[DFT-PBEsol] Ga2AlSb3 (P6_3mc), (10-10) face, 11.2 Å film: ionization potential (IP) = 4.60 eV
[DFT-PBEsol] Al2PAs (Pmn21), (100) surface, 5.9 Å film: ionization potential (IP) = 5.62 eV
[DFT (LDA)] CaAl2Te4 (I422), (100) face, 16.0 Å film: ionization potential (IP) = 5.82 eV
[DFT (r2SCAN)] MgSnSb2 (I-42d), (110) surface, 6.9 Å film: ionization potential (IP) = 5.01 eV
[hybrid DFT (HSE06)] CaAs (P-62m), (10-10) face, 4.5 Å film (remark: doubtful: this k-mesh is coarse for a metal): ionization potential (IP) = 3.06 eV
[r2SCAN+rVV10+SOC] SrTaF7 (P21/m), (010) surface, 14.4 Å film: ionization potential (IP) = 9.66 eV
[r2SCAN+D3(BJ)] AuBiO2 (P21/m), (110) surface, 9.2 Å film: ionization potential (IP) = 5.86 eV
[DFT-PBEsol] Cs2PaF7 (C2/c), (001) face, 10.4 Å film: ionization potential (IP) = 7.82 eV
[r2SCAN+D3(BJ)-ATM] La2GeI2 (R-3m), atomically thin sheet, 3 layers: ionization potential (IP) = 5.06 eV
[DFT (r2SCAN)] NbS2H, Se atom occupying a S lattice site in a sheet, 1 in 18 (remark: doubtful): ionization potential (IP) = 6.93 eV
[DFT (LDA)] AgInGeO4 (I-4), (100) surface, 5.4 Å film: ionization potential (IP) = 6.90 eV
[DFT-PBEsol] Ba3Zn2P4 (C2/m), (010) face, 8.6 Å film: ionization potential (IP) = 2.85 eV
[DFT (r2SCAN)] LuSeO3F (P2_1/m), (010) face, 13.8 Å film: ionization potential (IP) = 7.01 eV
[hybrid DFT (HSE06)] WSTe, atomically thin sheet: ionization potential (IP) = 5.29 eV
[DFT-PBEsol] LaBiO2Te (I4mm), (100) face, 6.1 Å film: ionization potential (IP) = 4.48 eV
[r2SCAN+D3(BJ)] TlOCl (Pmmn), atomically thin sheet, 1 layer: ionization potential (IP) = 7.83 eV
[DFT (r2SCAN)] SrSbO2Cl (Cmcm), (100) face, 11.3 Å film: ionization potential (IP) = 6.21 eV
[TASK] SnPO3F (P21/c), sheet, 2 layers: ionization potential (IP) = 6.79 eV
[DFT (r2SCAN)] BeZnTe2 (P3m1), (11-20) face, 8.2 Å film: ionization potential (IP) = 5.65 eV
[rVV10] KCNS, (010)-oriented slab, about 13 Å thick, with Te for the outermost S: ionization potential (IP) = 5.61 eV
[r2SCAN+D3(BJ)] Cu2HfS3 (P2_1/m), (010) face, 9.1 Å film: ionization potential (IP) = 5.25 eV
[DFT-PBEsol] SrCF (C2/m), (010) face, 4.1 Å film: ionization potential (IP) = 4.86 eV
[hybrid DFT (HSE06)] Cd4HgS4Te (Cm), (010) face, 8.4 Å film: ionization potential (IP) = 6.22 eV
[DFT (r2SCAN)] Pr2NBi (P4/nmm), (100) face, 4.6 Å film: ionization potential (IP) = 3.19 eV
[r2SCAN+rVV10] Ca3CrN3 (Cmcm), (001) face, 5.0 Å film: ionization potential (IP) = 3.33 eV
[r2SCAN+D3(BJ)] YInI6 (C2), sheet, 2 layers: ionization potential (IP) = 6.72 eV
[TASK] InAlPSb (Cc), (010) surface, 8.5 Å film: ionization potential (IP) = 5.27 eV
[TASK] ZrSnS4 (C2/m), atomically thin sheet, 2 layers: ionization potential (IP) = 7.13 eV
[DFT-PBEsol] LiMgH3 (R-3), (11-20) face, 9.9 Å film: ionization potential (IP) = 5.26 eV
[optB86b-vdW] Na2PdCl6, sheet: ionization potential (IP) = 7.92 eV
[DFT (r2SCAN)] RbO4Br (Pnma), (100) face, 4.7 Å film: ionization potential (IP) = 7.89 eV
[LAK] CdMn2Br6 (P-31m), atomically thin sheet, 1 layer: ionization potential (IP) = 6.73 eV